Ta2SnO6 in C2/m, (110) surface, 10.6 Å film | HSE | mean NN distance: 1.918 angstrom | film thickness measured between the outermost atomic centers: 10.63 angstrom | shortest interatomic contact: 1.730 angstrom